Formula & Symmetry & Case & Theory & Remark & Result \\
\hline
MgBi4O8 & P-1 & F_{O} (next to 3 Bi), substituted fraction x = 1/16 & DSH & - & theoretical electronic gap between occupied and empty levels 1.404 eV; net spin magnetic moment per cell 1 μB; highest spin magnetic moment among all atomic sites 0.257 μB \\
Pd3Tl2Se2 & R-3m & P_{Se}, substituted fraction x = 1/8 & DFT-PBEsol & - & substitutional energy 0.38 eV \\
nickel diantimonide (NiSb2) & Pa-3 & (001) surface plane, 12.4 Å slab & DFT (LDA) & - & density of states within about 0.2 eV of the Fermi energy 0.424 states/eV per atom \\
YScPt2 & Fm-3m & (110) surface plane, 9.5 Å slab & HSEsol & - & density of states within about 0.2 eV of the Fermi energy 0.470 states/eV per atom \\
Hf3Ti2In & Cmmm & (010) surface plane, 19.8 Å slab & DFT (LDA) & doubtful: it includes the strain energy of another functional's geometry & surface formation energy 2.37 J/m² \\
Sc2IrCu & P4/mmm & - & r²SCAN+rVV10 & - & density of states within about 0.4 eV of the Fermi energy 0.548 states/eV per atom \\
BaLa2O2 & I4/mmm & (100) surface plane, 8.3 Å slab & DFT-r2SCAN & - & density of states within about 0.2 eV of the Fermi energy 0.869 states/eV per atom \\
Ta3Au2 & I4/mmm & - & EAM (force field) & doubtful: it relaxed to a cell whose proportions differ from the given one's by over 8% & lowest zone-centre optic mode frequency (negative when imaginary) 69.44 cm^-1 \\